Relaxed structures from a DFT study of Cu on Cd's site in Mg3CdTe4 (P-43m)

They can include metastable forms and reference structures, such as a clean host or a free molecule. Learned potentials proposed many of the starting structures, and made any amorphous part.

A periodic cell (Cd5CuMg18Te24, charge +3), relaxed in HSE06:
48
Lattice="6.4584 -6.4584 6.4584 6.4584 -6.4584 -6.4584 6.4584 12.9167 0" pbc="T T T"
Te 7.465 -5.444 -4.831
Te 11.289 -1.643 -4.804
Te 8.086 1.634 -4.795
Te 11.924 5.478 -4.836
Mg 9.672 -6.561 -3.194
Mg 6.36 -3.249 -3.189
Mg 9.691 -0.006 -3.226
Mg 13.013 3.244 -3.197
Mg 9.703 6.574 -3.204
Te 11.221 -4.844 -1.681
Te 8.098 -1.7 -1.697
Te 11.283 1.692 -1.701
Te 8.166 4.842 -1.688
Te 1.649 -1.637 -1.574
Te 14.45 -1.586 -1.627
Te 4.925 1.572 -1.614
Te 17.7 1.642 -1.558
Te 4.853 -4.854 -1.542
Te 14.509 4.859 -1.549
Mg 15.795 -3.569 -0.378
Mg 3.565 3.551 -0.373
Cd 12.839 -6.389 0.043
Mg 9.691 -3.231 -0.011
Cd 6.572 -0.069 0.04
Cd 12.807 0.045 0.029
Mg 9.69 3.22 -0.015
Cd 6.543 6.377 0.039
Mg 9.642 -9.636 0.073
Cd 12.911 6.46 0.142
Mg 9.724 9.645 0.057
Te 11.26 -1.644 1.642
Te 8.122 1.634 1.638
Te 14.526 1.654 1.645
Te 11.255 -8.084 1.674
Te 8.108 -4.804 1.673
Te 4.831 -1.662 1.657
Te 11.26 4.802 1.671
Te 8.12 8.088 1.665
Mg 12.933 -3.191 3.221
Mg 9.691 -0.004 3.217
Mg 6.443 3.179 3.209
Mg 9.71 -6.391 3.256
Mg 6.507 -3.228 3.26
Mg 12.864 3.216 3.251
Mg 9.667 6.388 3.255
Te 8.022 -1.567 4.855
Te 11.355 1.561 4.86
Cu 6.465 -6.448 5.774

A periodic cell (Cd5CuMg18Te24, charge +3), relaxed in HSE06:
48
Lattice="6.4584 -6.4584 6.4584 6.4584 -6.4584 -6.4584 6.4584 12.9167 0" pbc="T T T"
Te 7.451 -5.472 -4.767
Te 11.307 -1.632 -4.795
Te 8.068 1.623 -4.791
Te 11.942 5.508 -4.765
Mg 9.736 -6.618 -3.183
Mg 6.312 -3.187 -3.182
Mg 9.689 -0.004 -3.23
Mg 13.063 3.182 -3.184
Mg 9.636 6.629 -3.186
Te 11.22 -4.837 -1.687
Te 8.104 -1.7 -1.703
Te 11.274 1.693 -1.705
Te 8.161 4.831 -1.695
Te 1.648 -1.623 -1.56
Te 14.459 -1.584 -1.63
Te 4.918 1.572 -1.621
Te 14.512 4.855 -1.553
Te 4.854 -4.851 -1.549
Te 17.715 1.626 -1.547
Mg 15.761 -3.612 -0.4
Mg 3.607 3.596 -0.398
Cd 12.831 -6.402 0.036
Mg 9.678 -3.242 -0.009
Cd 6.567 -0.062 0.031
Cd 12.808 0.043 0.022
Mg 9.698 3.234 -0.013
Cd 6.551 6.388 0.033
Cd 6.455 -6.457 0.145
Mg 3.266 -3.255 0.059
Mg 16.098 3.261 0.068
Te 11.236 -8.069 1.649
Te 4.866 -1.667 1.636
Te 11.252 -1.648 1.631
Te 8.126 1.639 1.628
Te 14.496 1.662 1.631
Te 8.138 8.07 1.646
Te 8.109 -4.806 1.674
Te 11.262 4.804 1.672
Mg 12.919 -3.193 3.216
Mg 9.689 -0.004 3.209
Mg 6.455 3.182 3.209
Mg 9.694 -6.404 3.253
Mg 6.495 -3.24 3.255
Mg 12.873 3.231 3.253
Mg 9.681 6.403 3.253
Te 8.022 -1.569 4.848
Te 11.353 1.56 4.851
Cu 6.462 -6.454 5.808

A periodic cell (Cd5CuMg18Te24, charge +2, net moment 1 μB), relaxed in HSE06 with forces of up to 0.13 eV/Å left:
48
Lattice="6.4584 -6.4584 6.4584 6.4584 -6.4584 -6.4584 6.4584 12.9167 0" pbc="T T T"
Te 7.474 -5.435 -4.776
Te 11.293 -1.64 -4.816
Te 8.081 1.631 -4.81
Te 11.942 5.496 -4.785
Mg 9.645 -6.587 -3.172
Mg 6.336 -3.273 -3.167
Mg 9.69 -0.004 -3.231
Mg 13.042 3.27 -3.177
Mg 9.723 6.601 -3.179
Te 11.22 -4.843 -1.687
Te 8.098 -1.697 -1.704
Te 14.464 -1.59 -1.651
Te 11.283 1.695 -1.709
Te 8.164 4.838 -1.695
Te 4.913 1.58 -1.643
Te 17.711 1.634 -1.58
Te 8.1 11.268 -1.594
Te 4.814 -4.816 -1.489
Te 14.552 4.816 -1.492
Mg 15.809 -3.56 -0.379
Mg 3.55 3.536 -0.37
Cd 12.83 -6.417 0.028
Mg 9.675 -3.243 -0.014
Cd 6.542 -0.07 0.021
Cd 12.834 0.053 0.011
Mg 9.702 3.235 -0.018
Cd 6.548 6.405 0.023
Mg 3.229 -3.22 0.085
Mg 16.137 3.226 0.094
Cd 12.913 6.458 0.123
Te 11.261 -1.641 1.616
Te 8.117 1.634 1.615
Te 11.275 -8.089 1.677
Te 8.108 -4.803 1.676
Te 4.838 -1.629 1.663
Te 14.525 1.62 1.651
Te 11.262 4.799 1.673
Te 8.097 8.088 1.667
Mg 6.466 -3.238 3.249
Mg 12.927 -3.185 3.209
Mg 9.689 -0.004 3.199
Mg 6.447 3.177 3.203
Mg 12.903 3.226 3.24
Mg 9.685 6.428 3.244
Mg 9.686 -6.432 3.251
Te 8.029 -1.573 4.832
Te 11.346 1.565 4.834
Cu 6.466 -6.454 5.813

A periodic cell (Cd5CuMg18Te24, charge +3), relaxed in DD-RSH-CAM with forces of up to 0.16 eV/Å left:
48
Lattice="6.4584 -6.4584 6.4584 6.4584 -6.4584 -6.4584 6.4584 12.9167 0" pbc="T T T"
Te 7.466 -5.447 -4.805
Te 11.282 -1.65 -4.804
Te 8.094 1.641 -4.795
Te 11.927 5.483 -4.812
Mg 9.672 -6.556 -3.189
Mg 6.365 -3.252 -3.183
Mg 9.691 -0.006 -3.229
Mg 13.008 3.245 -3.193
Mg 9.705 6.569 -3.198
Te 11.22 -4.839 -1.683
Te 8.104 -1.702 -1.7
Te 11.277 1.694 -1.704
Te 8.167 4.837 -1.69
Te 1.674 -1.66 -1.593
Te 14.451 -1.592 -1.633
Te 4.923 1.578 -1.62
Te 17.669 1.668 -1.582
Te 14.512 4.856 -1.551
Te 4.85 -4.851 -1.542
Mg 15.797 -3.567 -0.38
Mg 3.564 3.549 -0.374
Cd 12.84 -6.39 0.045
Mg 9.692 -3.23 -0.011
Cd 6.572 -0.068 0.041
Cd 12.807 0.044 0.029
Mg 9.69 3.219 -0.016
Cd 6.543 6.378 0.041
Mg 9.643 -9.636 0.074
Cd 12.912 6.459 0.143
Mg 9.723 9.645 0.054
Te 11.257 -1.65 1.647
Te 8.125 1.639 1.642
Te 11.252 -8.092 1.682
Te 8.114 -4.799 1.678
Te 4.822 -1.667 1.665
Te 14.533 1.657 1.653
Te 11.255 4.796 1.675
Te 8.123 8.096 1.672
Mg 12.935 -3.191 3.219
Mg 9.691 -0.004 3.214
Mg 6.44 3.179 3.206
Mg 9.711 -6.392 3.257
Mg 6.509 -3.228 3.259
Mg 12.866 3.217 3.252
Mg 9.664 6.386 3.253
Te 8.028 -1.569 4.85
Te 11.349 1.564 4.854
Cu 6.465 -6.443 5.746

A periodic cell (Cd5CuMg18Te24, charge +3), relaxed in DD-RSH-CAM with forces of up to 0.13 eV/Å left:
48
Lattice="6.4584 -6.4584 6.4584 6.4584 -6.4584 -6.4584 6.4584 12.9167 0" pbc="T T T"
Te 11.3 -1.621 -4.826
Te 8.077 1.621 -4.82
Te 7.452 -5.469 -4.648
Te 11.939 5.49 -4.645
Mg 9.698 0.006 -3.255
Mg 9.65 -6.594 -3.121
Mg 6.34 -3.272 -3.108
Mg 13.05 3.285 -3.111
Mg 9.728 6.609 -3.116
Te 11.238 -4.842 -1.681
Te 8.113 -1.676 -1.708
Te 14.478 -1.604 -1.682
Te 4.888 1.595 -1.687
Te 11.278 1.688 -1.699
Te 17.7 1.652 -1.655
Te 8.149 4.838 -1.687
Te 8.12 11.244 -1.655
Te 8.157 -8.135 -1.408
Te 4.771 -4.755 -1.417
Mg 15.794 -3.572 -0.386
Mg 3.568 3.556 -0.378
Mg 9.676 -3.247 -0.07
Mg 9.7 3.241 -0.059
Cd 12.848 -6.446 0.008
Cd 6.55 -0.01 -0.033
Cd 12.829 0.001 -0.035
Cd 6.54 6.439 0.003
Cd 12.885 6.437 0.038
Mg 16.191 3.136 0.146
Mg 3.189 -3.134 0.153
Te 11.235 -1.671 1.624
Te 14.53 1.543 1.649
Te 8.133 1.666 1.624
Te 11.319 -8.139 1.669
Te 8.117 -4.802 1.704
Te 4.845 -1.537 1.651
Te 11.261 4.801 1.71
Te 8.06 8.137 1.672
Mg 9.734 -6.496 3.213
Mg 6.406 -3.193 3.204
Mg 12.942 -3.193 3.192
Mg 9.683 -0.003 3.184
Mg 6.427 3.189 3.184
Mg 12.943 3.177 3.204
Mg 9.631 6.472 3.209
Te 8.038 -1.597 4.792
Te 11.333 1.576 4.802
Cu 12.903 6.442 5.813

A periodic cell (Cd5CuMg18Te24, charge +2, net moment 3 μB), relaxed in DD-RSH-CAM:
48
Lattice="6.4584 -6.4584 6.4584 6.4584 -6.4584 -6.4584 6.4584 12.9167 0" pbc="T T T"
Te 8.017 -4.95 -4.987
Te 11.351 4.949 -4.981
Te 11.27 -1.664 -4.833
Te 8.103 1.659 -4.833
Mg 6.416 -3.244 -3.275
Mg 9.689 0 -3.261
Mg 12.952 3.241 -3.276
Mg 9.698 -6.505 -3.25
Mg 9.675 6.505 -3.249
Te 4.814 -4.813 -1.651
Te 11.237 -4.818 -1.674
Te 8.106 -1.685 -1.706
Te 11.276 1.678 -1.702
Te 8.138 4.81 -1.675
Te 14.561 4.807 -1.657
Te 14.512 -1.621 -1.627
Te 4.865 1.614 -1.623
Te 1.561 -1.513 -1.499
Te 17.806 1.518 -1.502
Mg 16.118 -3.239 -0.062
Mg 3.258 3.236 -0.066
Cd 12.893 -6.415 -0.016
Mg 3.249 -3.247 0.036
Mg 9.69 -3.216 -0.008
Cd 6.499 -0.058 -0.015
Cd 12.877 0.045 -0.014
Mg 9.687 3.209 -0.012
Mg 16.125 3.246 0.039
Cd 6.489 6.409 -0.014
Cd 12.918 6.453 -0.012
Te 11.255 -8.066 1.645
Te 8.093 -4.826 1.627
Te 11.275 -1.623 1.633
Te 8.102 1.62 1.632
Te 11.278 4.822 1.627
Te 8.119 8.069 1.644
Te 4.853 -1.687 1.668
Te 14.517 1.687 1.669
Mg 9.687 -6.399 3.241
Mg 12.917 -3.217 3.21
Mg 9.689 -0.002 3.232
Mg 6.455 3.212 3.209
Mg 9.688 6.398 3.24
Mg 6.524 -3.257 3.271
Mg 12.846 3.254 3.273
Te 8.084 -1.617 4.845
Te 11.292 1.612 4.851
Cu 12.913 6.457 6.449

A periodic cell (Cd5CuMg18Te24, charge +2, net moment 3 μB), relaxed in DD-RSH-CAM:
48
Lattice="6.4584 -6.4584 6.4584 6.4584 -6.4584 -6.4584 6.4584 12.9167 0" pbc="T T T"
Te 11.285 4.936 -4.954
Te 8.041 -4.917 -4.938
Te 11.277 -1.649 -4.829
Te 8.091 1.655 -4.843
Mg 9.686 -6.465 -3.266
Mg 6.458 -3.278 -3.294
Mg 9.673 -0.01 -3.268
Mg 12.933 3.266 -3.294
Mg 9.687 6.497 -3.25
Te 8.092 -8.093 -1.657
Te 11.257 -4.822 -1.664
Te 8.089 -1.67 -1.689
Te 11.269 1.673 -1.706
Te 8.12 4.831 -1.666
Te 4.816 -4.804 -1.649
Te 14.51 -1.63 -1.64
Te 4.854 1.629 -1.623
Te 1.588 -1.533 -1.535
Te 17.75 1.54 -1.538
Cd 12.884 -6.449 -0.017
Mg 3.243 -3.217 -0.01
Mg 9.679 -3.229 -0.03
Mg 16.127 -3.229 -0.041
Cu 0.087 -0.025 0.013
Cd 6.486 -0.05 -0.024
Cd 12.899 0.043 -0.024
Mg 3.247 3.21 -0.012
Mg 9.685 3.223 -0.027
Mg 16.129 3.231 0.018
Cd 6.476 6.428 -0.014
Cd 12.903 6.464 -0.022
Te 8.1 -4.84 1.632
Te 11.26 -1.631 1.624
Te 8.108 1.627 1.636
Te 11.282 4.814 1.627
Te 8.117 8.094 1.645
Te 11.264 -8.085 1.652
Te 4.855 -1.685 1.696
Te 14.507 1.674 1.665
Mg 12.926 -3.218 3.214
Mg 9.686 -0.011 3.244
Mg 6.448 3.217 3.207
Mg 9.69 6.405 3.236
Mg 9.69 -6.446 3.252
Mg 6.523 -3.282 3.283
Mg 12.904 3.278 3.288
Te 11.287 1.628 4.839
Te 8.095 -1.638 4.857

A periodic cell (Cd5CuMg18Te24, charge +1, net moment 2 μB), relaxed in DD-RSH-CAM:
48
Lattice="6.4584 -6.4584 6.4584 6.4584 -6.4584 -6.4584 6.4584 12.9167 0" pbc="T T T"
Te 8.011 -4.906 -4.943
Te 11.357 4.911 -4.944
Te 11.273 -1.65 -4.824
Te 8.095 1.653 -4.825
Mg 9.665 -6.475 -3.292
Mg 6.445 -3.252 -3.294
Mg 12.922 3.255 -3.295
Mg 9.703 6.479 -3.291
Mg 9.684 0.003 -3.241
Te 4.826 -4.822 -1.653
Te 11.238 -4.829 -1.67
Te 8.097 -1.674 -1.677
Te 11.276 1.674 -1.677
Te 8.133 4.829 -1.669
Te 14.546 4.822 -1.656
Te 14.518 -1.63 -1.618
Te 4.855 1.629 -1.611
Te 1.603 -1.596 -1.502
Te 17.769 1.596 -1.495
Cd 6.459 -6.46 -0.001
Cd 12.874 -6.434 -0.007
Mg 3.259 -3.259 0.026
Mg 9.675 -3.239 -0.006
Mg 16.133 -3.225 -0.026
Cd 6.488 -0.054 -0.001
Cd 12.886 0.05 -0.006
Mg 3.237 3.226 -0.026
Mg 9.698 3.238 -0.006
Mg 16.111 3.261 0.026
Cd 6.502 6.433 -0.002
Te 11.265 -1.635 1.633
Te 8.107 1.637 1.634
Te 11.247 -8.061 1.665
Te 8.089 -4.829 1.671
Te 4.858 -1.677 1.67
Te 14.511 1.678 1.668
Te 11.279 4.833 1.671
Te 8.124 8.065 1.666
Mg 12.916 -3.217 3.226
Mg 9.687 0.002 3.235
Mg 6.452 3.218 3.224
Mg 9.67 -6.451 3.294
Mg 6.461 -3.264 3.298
Mg 12.906 3.263 3.297
Mg 9.703 6.458 3.294
Te 8.086 -1.621 4.849
Te 11.287 1.62 4.854
Cu 12.916 6.456 6.365

A periodic cell (Cd5CuMg18Te24, net moment 1 μB), relaxed in DD-RSH-CAM:
48
Lattice="6.4584 -6.4584 6.4584 6.4584 -6.4584 -6.4584 6.4584 12.9167 0" pbc="T T T"
Te 8.036 -4.872 -4.96
Te 11.322 4.882 -4.961
Te 11.283 -1.625 -4.825
Te 8.07 1.64 -4.827
Mg 9.652 -6.461 -3.308
Mg 6.453 -3.251 -3.306
Mg 12.903 3.262 -3.309
Mg 9.706 6.472 -3.309
Mg 9.675 0.008 -3.235
Te 4.825 -4.824 -1.674
Te 11.228 -4.826 -1.677
Te 8.09 -1.672 -1.677
Te 11.266 1.684 -1.679
Te 8.128 4.836 -1.679
Te 14.534 4.832 -1.676
Te 14.512 -1.632 -1.627
Te 4.848 1.642 -1.621
Te 1.584 -1.585 -1.496
Te 17.777 1.594 -1.495
Cd 12.861 -6.441 -0.01
Mg 3.255 -3.255 0.011
Mg 9.665 -3.242 0.003
Mg 16.118 -3.238 -0.016
Cd 6.475 -0.042 -0.005
Cd 12.885 0.05 -0.014
Mg 3.24 3.25 -0.013
Mg 9.691 3.253 0.001
Mg 16.106 3.264 0.009
Cd 6.499 6.45 -0.006
Cd 12.91 6.461 -0.001
Te 11.264 -1.626 1.616
Te 8.093 1.641 1.619
Te 11.229 -8.062 1.662
Te 8.081 -4.829 1.665
Te 4.85 -1.675 1.66
Te 14.508 1.685 1.655
Te 11.278 4.839 1.664
Te 8.13 8.073 1.663
Mg 12.909 -3.209 3.221
Mg 9.68 0.008 3.218
Mg 6.443 3.222 3.222
Mg 9.652 -6.448 3.306
Mg 6.456 -3.263 3.304
Mg 12.902 3.27 3.301
Mg 9.711 6.461 3.305
Te 8.086 -1.607 4.834
Te 11.275 1.617 4.838
Cu 12.911 6.462 6.448

A periodic cell (Cd5CuMg18Te24, charge -1), relaxed in DD-RSH-CAM:
48
Lattice="6.4584 -6.4584 6.4584 6.4584 -6.4584 -6.4584 6.4584 12.9167 0" pbc="T T T"
Cu 12.919 6.451 -6.451
Te 7.998 -4.912 -4.906
Te 11.371 4.912 -4.906
Te 11.269 -1.648 -4.836
Te 8.101 1.649 -4.833
Mg 9.627 -6.431 -3.278
Mg 6.481 -3.279 -3.28
Mg 12.893 3.283 -3.28
Mg 9.746 6.436 -3.28
Mg 12.912 -3.224 -3.226
Mg 9.689 0.002 -3.234
Mg 6.456 3.225 -3.225
Te 11.263 -4.826 -1.65
Te 8.09 -1.646 -1.653
Te 11.286 1.65 -1.652
Te 8.109 4.827 -1.654
Te 8.107 -8.109 -1.631
Te 4.81 -4.807 -1.632
Te 14.559 -1.635 -1.639
Te 4.81 1.635 -1.639
Te 11.373 -11.373 -1.537
Te 7.999 11.369 -1.542
Mg 9.74 -9.733 -0.034
Cd 6.458 -6.458 -0.01
Cd 12.902 -6.466 0.003
Mg 9.68 -3.233 0.001
Mg 16.198 -3.174 0.037
Cd 6.434 -0.023 -0.003
Cd 12.94 0.024 -0.001
Mg 3.17 3.173 0.037
Mg 9.692 3.235 -0.001
Cd 6.472 6.465 0
Mg 9.634 9.733 -0.036
Te 8.091 -4.817 1.644
Te 11.282 -1.627 1.63
Te 8.088 1.631 1.628
Te 11.277 4.822 1.644
Te 11.264 -8.09 1.653
Te 4.811 -1.653 1.652
Te 14.559 1.657 1.654
Te 8.107 8.092 1.651
Mg 9.683 0 3.24
Mg 9.627 -6.502 3.275
Mg 6.407 -3.278 3.277
Mg 12.956 3.279 3.276
Mg 9.74 6.506 3.277
Te 8.089 -1.643 4.823
Te 11.279 1.642 4.823

A periodic cell (Cd5CuMg18Te24, charge +2, net moment 1 μB), relaxed in DD-RSH-CAM:
48
Lattice="6.4584 -6.4584 6.4584 6.4584 -6.4584 -6.4584 6.4584 12.9167 0" pbc="T T T"
Te 11.288 -1.642 -4.815
Te 8.086 1.634 -4.811
Te 7.451 -5.465 -4.664
Te 11.933 5.479 -4.666
Mg 9.691 -0.002 -3.236
Mg 9.658 -6.605 -3.124
Mg 6.321 -3.261 -3.121
Mg 13.055 3.263 -3.123
Mg 9.715 6.609 -3.13
Te 11.224 -4.83 -1.685
Te 1.669 -1.667 -1.662
Te 8.109 -1.694 -1.702
Te 14.478 -1.592 -1.675
Te 4.899 1.584 -1.671
Te 11.272 1.69 -1.703
Te 17.7 1.664 -1.661
Te 8.157 4.825 -1.69
Te 4.781 -4.781 -1.445
Te 14.591 4.782 -1.442
Mg 15.798 -3.573 -0.397
Mg 3.57 3.558 -0.394
Cd 12.844 -6.423 0.013
Mg 9.674 -3.244 -0.011
Cd 6.542 -0.046 0
Cd 12.836 0.035 -0.003
Mg 9.703 3.238 -0.014
Cd 6.534 6.412 0.01
Mg 3.197 -3.186 0.122
Mg 16.173 3.185 0.124
Cd 12.914 6.458 0.11
Te 11.257 -1.65 1.616
Te 8.12 1.644 1.615
Te 14.539 1.585 1.65
Te 11.307 -8.104 1.671
Te 8.11 -4.799 1.672
Te 4.829 -1.587 1.651
Te 11.26 4.798 1.671
Te 8.063 8.103 1.667
Mg 9.701 -6.447 3.207
Mg 6.45 -3.214 3.202
Mg 12.927 -3.187 3.199
Mg 9.688 -0.003 3.185
Mg 6.448 3.181 3.196
Mg 12.918 3.212 3.201
Mg 9.67 6.447 3.205
Te 8.034 -1.582 4.804
Te 11.341 1.574 4.806
Cu 12.912 6.456 5.811

A periodic cell (Cd5CuMg18Te24, net moment 1 μB), relaxed in r2SCAN+rVV10:
48
Lattice="6.4584 -6.4584 6.4584 6.4584 -6.4584 -6.4584 6.4584 12.9167 0" pbc="T T T"
Te 7.887 -4.903 -4.891
Te 11.493 4.929 -4.898
Te 11.264 -1.67 -4.848
Te 8.134 1.671 -4.826
Mg 9.603 -6.433 -3.262
Mg 9.785 6.47 -3.267
Mg 6.431 -3.215 -3.201
Mg 12.912 -3.218 -3.216
Mg 9.708 -0.001 -3.244
Mg 6.456 3.219 -3.214
Mg 12.943 3.224 -3.225
Te 11.257 -4.83 -1.659
Te 8.13 4.84 -1.677
Te 8.14 -8.13 -1.614
Te 4.79 -4.785 -1.586
Te 8.103 -1.625 -1.636
Te 14.589 -1.628 -1.626
Te 4.785 1.634 -1.622
Te 11.289 1.639 -1.633
Mg 9.798 -9.722 0.002
Cd 12.906 -6.424 0.029
Mg 9.695 -3.236 -0.001
Mg 16.241 -3.167 0.022
Cu 0.011 0.01 -0.005
Cd 6.43 -0.009 0.009
Cd 12.94 -0.002 0.005
Mg 3.135 3.182 0.019
Mg 9.679 3.238 0
Cd 6.485 6.44 -0.002
Cd 12.923 6.446 -0.017
Mg 9.587 9.731 0.004
Te 8.07 -4.805 1.631
Te 4.766 -1.629 1.648
Te 11.283 -1.639 1.64
Te 8.07 1.635 1.631
Te 14.604 1.642 1.625
Te 11.286 4.826 1.632
Te 11.259 -8.041 1.68
Te 8.121 8.059 1.675
Mg 6.438 -3.212 3.227
Mg 9.68 0.002 3.236
Mg 12.937 3.216 3.213
Mg 9.583 -6.459 3.282
Mg 9.774 6.473 3.289
Te 8.068 -1.619 4.838
Te 11.299 1.624 4.828
Te 5.012 -4.903 4.914
Te 14.352 4.912 4.916
